Computed values

Task: estimate the optB88-vdW on rev-vdW-DF2 geometries result for an ordered monolayer of the phosphonic acid C6H7O3P (R-PO(OH)2 → RPO3H* + ½ H2, R = phenyl) on bare (110)-oriented copper surface (Γ = 3.72 molecules nm⁻², 1/cell) (remark: this kind of calculation missed its lab check; such changes were mostly too negative; noisy by about 0.05 eV; a thicker slab binds a little more weakly).
Answer: Φ_coated − Φ_uncoated -1.02 eV

Q: What does TASK give for an O vacancy with 2 neighboring O replaced by 2 N, near the a-Al2O3/a-InGaZnO4 interface (0.4 Å deep in a-Al2O3, measured from interface 2) (remark: one site in one model; a metastable level in HSE06; involves a charge at which two N have bonded as N2 or its anion; a nearby site is lower; a lower state of another sort isn't counted; includes a wider rearrangement of the stack; an unsure charge correction; the same calculation in HSE06 missed its lab check)?
A: The +5/+4 CTL referenced to the VBM of amorphous InGaZnO4 is 1.71 eV.

Q: What does r²SCAN give for an In atom (neighbours O at 2.06, 2.08, 2.11 and 2.26 Å; nearest metal In at 2.97 Å; 1.98 Å from the defect) at an O vacancy holding one H (charge 0; as H on metal; the missing O was bonded to 2 In and 2 Zn; nearest metals Zn at 1.9 Å, In at 2.0 Å, In at 2.0 Å, Zn at 2.3 Å and Zn at 3.1 Å) in non-crystalline In–Ga–Zn oxide with [In]:[Ga]:[Zn] = 5:1:6 (remark: a learned potential made the glass; it may ionize in a larger cell; this form is never the stable one in HSE06)?
A: The N_s↑ − N_s↓ in the atom's PAW sphere is 0.010 electrons, the p component of the local spin magnetization in the PAW sphere is 0.009 electrons and the local d spin magnetization in the PAW sphere is 0.005 electrons.

Q: What does r2SCAN+rVV10 give for the reaction Si-O + HBr → Si-Br + H-O of one molecule with one Si-O bond in H-free a-SiO_xC_y with 9 at.% C (cell composition Si42C10O64) (pre-reactive complex for attack on Si with 3 O and 1 C neighbours, at one 1.65 Å bond chosen for a low-lying transition state, the departing O joined to 2 Si at 92° to the bond) (remark: the glass is a bond-switching model)?
A: The q_Bader(attacked Si) is 3.13 e, the leaving O Bader charge is -1.58 e, the q_Bader(Br of the molecule) is -0.31 e and the q_Bader(transferred H) is 0.29 e.

Task: estimate the HSE06-D3(BJ)//r2SCAN+rVV10 result for the etch step (*Ge)2GeI2 + HI(g) → (*Ge)GeI3 + *GeH (HI breaking the Ge-Ge back bond; once the site has reacted with 1 HI) on H-terminated Ge(111) with one H per top-layer Ge atom (surface unit cell of 1.25 nm²) (remark: not checked against measurements).
Answer: energy of adsorption before the reaction step (negative if bound) -0.39 eV and energy of the product relative to the separated reactants -0.24 eV

Q: What does LAK on r2SCAN geometries give for an O atom (bonded to 3 In and 1 Zn; 3.51 Å from the defect) at interstitial H (charge -1; as a hydroxyl; nearest metals Ga at 2.7 Å, Zn at 2.7 Å, In at 2.8 Å, In at 3.0 Å and In at 3.2 Å) in non-crystalline In–Ga–Zn oxide with [In]:[Ga]:[Zn] = 10:1:1 (remark: such values missed their lab check; a learned potential made the glass; it may ionize in a larger cell; metals trap two of the electrons, and in HSE06 such forms are almost never as stable as charge +1; includes a lasting rearrangement of the glass)?
A: The ¹⁷O quadrupole coupling constant (C_Q) is -1.41 MHz.

Task: estimate the r²SCAN result for an H atom (of a hydroxyl; nearest O at 0.978 and 2.08 Å; its O has Ga at 1.96 Å (which has 5 O), In at 2.17 Å (4 O)) at interstitial H (charge -1; as a hydroxyl; nearest metals Ga at 2.4 Å, In at 2.8 Å, Ga at 2.9 Å, Ga at 3.1 Å and Ga at 3.4 Å) in a-In-Ga-O (cation ratio In:Ga = 1:2) (remark: such values missed their lab check, which had only other elements; a learned potential made the glass; metals trap two of the electrons, and in HSE06 such forms are almost never as stable as charge +1).
Answer: ²H quadrupolar coupling constant (C_Q) 0.260 MHz and EFG asymmetry parameter η 0.07

Q: What does PBEsol on HSE06 geometries give for a complex of aluminum replacing zirconium and carbon replacing oxygen in monoclinic ZrO2 [P21/c, monoclinic] (charge +2, spin 1/2, on the O site with 3 Zr at a mean 2.09 Å, about C1 symmetry, nucleus: O with 1 C at 1.38 Å and 2 Zr at 2.13 to 2.19 Å, 1.38 Å from the atom with the most spin)?
A: The ¹⁷O A_iso is -2.16 MHz, the axial component of the ¹⁷O hyperfine tensor, (A∥ − A_iso)/2 is -10.4 MHz, the ¹⁷O C_Q is -6.30 MHz and the local spin population from Voronoi analysis is 0.071 electrons.

Q: What does HSE06 ΔSCF on r2SCAN+rVV10 geometries give for a surface Al atom (bonded to 3 N and F; 1.8 Å below the adsorbate-free surface's top heavy atom; one of 2 alike) beside intact adsorbed EtOH on AlN (0001) face with adsorbed fluorine (F/top-layer Al atomic ratio = 0.75) (surface coverage 1.00 nm⁻²) (remark: its lab check passed, but had no case like this; the slab has an unscreened polarization field; the slab's own field lowers the top's lines by roughly 0.55 eV against the substrate's; its calibration, in a metal, may not carry over; a bond of the surface opens)?
A: The BE(Al 2p3/2) relative to E_vac of the surface prior to adsorption (single-line experimental calibration) is 81.10 eV.

Task: estimate the transition-state theory on PBEsol with r2SCAN+rVV10's prefactor result for an isolated Ga adatom on H-terminated Si(100)-(2×1) (one H per dimer atom) (remark: the same calculation in r2SCAN+rVV10 missed its lab check on barriers; only a scale, as the barrier is under 3 kT).
Answer: adatom hop rate per path along the easy diffusion direction at 25 °C 6.7e+11 s⁻¹, adatom hop rate per path along the easy diffusion direction at 100 °C 8.2e+11 s⁻¹, adatom hop rate per path along the easy diffusion direction at 250 °C 1e+12 s⁻¹ and adatom hop rate per path along the easy diffusion direction at 400 °C 1.2e+12 s⁻¹

Q: What does r2SCAN+rVV10 give for a single Cu atom adsorbed on Al(111) at a biaxial strain of −1.5%?
A: The adatom–surface-atom exchange energy is -0.289 eV.

Task: estimate the PBEsol + defect scattering theory result for a complex of the carbon interstitial and a zirconium vacancy defect in ZrAl intermetallic [Cmcm, orthorhombic] (in a hole beside the vacant site) (remark: not checked against measurements).
Answer: isotropic average of the dilute-limit defect resistivity per at.% 50.0 μΩ cm per at.%

Q: What does optB88-vdW//rev-vdW-DF2 give for the reaction Ir(C2H4)2(acac)* → Ir(C2H4)(acac)* + C2H4* on Ir(211) precovered with 2.2 Si per nm² (1.82 nm² cell, acac: acetylacetonate) (remark: the same calculation in rev-vdW-DF2 missed its lab check on clean surfaces' barriers; an adsorbed state may be short-lived; only an estimate, as no saddle converged)?
A: The activation energy from the adsorbed reactant is 0.65 eV.

Task: estimate the r2SCAN + harmonic transition-state theory result for an O vacancy near the amorphous SiO2/β-Ga2O3(-201) interface (2.9 Å into the β-Ga2O3 from interface 1, total charge +2, reaction: H in the O vacancy + H on a nearby anion → the vacancy + H2) (remark: one path at one site in one model; only H's modes are counted; no tunnelling; not checked against measurements).
Answer: forward H/D kinetic isotope effect at 125 °C 3.3, forward H/D kinetic isotope effect at 400 °C 2.2, kinetic isotope effect on the reverse rate constant, k_H/k_D, at 125 °C 2.2 and kinetic isotope effect on the reverse rate constant, k_H/k_D, at 400 °C 2.0

Q: What does HSE06 give for Mn on Ga's site in zinc-blende GaP [F-43m] (charge 0, spin 2, about C3v symmetry, nucleus: Ga with 4 P at 2.36 to 2.37 Å, 3.86 Å from the atom with the most spin, mean of 3 alike) (remark: the isotropic part lacks core polarization)?
A: The ⁶⁹Ga principal hyperfine coupling constant (smallest in magnitude) is 20.2 MHz, the ⁶⁹Ga principal hyperfine coupling constant (second largest in magnitude) is 20.4 MHz and the ⁶⁹Ga A-tensor eigenvalue of largest magnitude is 22.4 MHz.

Task: estimate the PBEsol ΔSCF on r2SCAN+rVV10 geometries result for a surface Si atom (bonded to 4 O, and to N of the adsorbate; 1.2 Å below the adsorbate-free surface's top heavy atom) beside intact adsorbed Hf(NEtMe)4 on a-SiO2 with F coverage of 4.1 nm⁻² (surface coverage 0.69 nm⁻²) (remark: its lab check passed, but had no case like this; one small patch, and a learned potential made the glass; the surface is metastable, as it has a lower form).
Answer: BE(Si 2p3/2) relative to E_vac of the surface prior to adsorption (single-line experimental calibration) 108.77 eV and Si 2p3/2 core-level shift with respect to the substrate line -0.48 eV

Task: estimate the PBE0-D3(BJ)/SMD//B3LYP-D4 result for aqueous Si-N scission with H3PO4 as the etching species (SiF3-N(CH3)SiH3 cluster for SiCN) (plus 3 explicit H2O, etchant conc. 1 M, proceeding associatively) (remark: this method missed its lab check; rough, as its top isn't a saddle; ωB97M-V's Si-N barriers are far below those from measured etch rates).
Answer: ΔG‡ at 25 °C (maximum rise in G from the reactants or any prior minimum) 41.9 kJ/mol and log₁₀(k_TST/s⁻¹) per bond (25 °C, [etchant] = 1 M) 5.4

Task: estimate the r2SCAN+rVV10 result for initially bare Mo(211), after adsorbing 8.3 Br per nm² (0.97 nm² cell) (remark: from a provisional projection; r2SCAN+rVV10's magnetism here may be an artefact).
Answer: mean ICOHP in the starting surface of the molybdenum–molybdenum back bonds that remain intact, surface Mo subsequently bonded to 2 added Br -2.58 eV and post-modification mean ICOHP of surviving Mo-Mo back bonds at surface Mo bonded to 2 added Br -2.30 eV

Q: What does CCSD(T)//ωB97X-D3(BJ) give for the gas-phase ligand exchange Sc(CH3)2Cl + Al(CH3)3 → Sc(CH3)3 + Al(CH3)2Cl (remark: not checked against measurements)?
A: The enthalpy change from reactants to products at 298 K is 65.7 kJ/mol.

Task: estimate the RPBE result for B at the bcc W Σ11 (332)[1-10] symmetric tilt boundary (solute concentration at the boundary of 1 atom/0.94 nm²) (remark: only its sign in r2SCAN was checked against measurements).
Answer: effect of solute on work of separation, per solute atom, Rice-Wang (positive = cohesion-enhancing, negative = embrittling), ground-state solute site on either fracture surface 0.47 eV

Q: What does ωB97M-V/C-PCM//B3LYP-D4 give for the aqueous reaction with reactants H2O2 and SiF(OH)2(NHSiH3) and products SiH3(NH2) and SiF(OH)2(OOH) (non-ionized species at 1 mol·L⁻¹ in pure water, solvent not modeled explicitly) (remark: checked against only a few measurements)?
A: The free-energy change ΔG from reactants to products at 25 °C is -10.4 kJ/mol.

Q: What does HSE06 on r2SCAN geometries give for a Ga atom (bonded to 4 O at 1.81 to 1.88 Å) (the higher in coupling of 2 such) in amorphous In-Ga oxide (In:Ga = 1:1) (defect-free, quenched sample 7) (remark: such values missed their lab check; a learned potential made the glass)?
A: The ⁷¹Ga quadrupolar coupling constant C_Q is 19.7 MHz.

Task: estimate the r²SCAN result for a Ga atom (bonded to 4 O; 2.97 Å from the defect) at interstitial H (charge -1; as a hydroxyl; nearest metals Ga at 2.5 Å, Zn at 2.7 Å, In at 2.7 Å, Ga at 3.0 Å and In at 3.0 Å) in non-crystalline In–Ga–Zn oxide with [In]:[Ga]:[Zn] = 1:4:1 (remark: such values missed their lab check; a learned potential made the glass; it may ionize in a larger cell; metals trap two of the electrons, and in HSE06 such forms are almost never as stable as charge +1; includes a lasting rearrangement of the glass).
Answer: ⁷¹Ga quadrupolar coupling constant C_Q 13.8 MHz and EFG asymmetry parameter η 0.52

Task: estimate the r2SCAN on PBEsol geometries result for amorphous Ti48B12N40 (melt-quenched) (remark: some light atoms bonded to each other; a learned potential made the glass).
Answer: g(E_F) 0.40 states/(eV atom)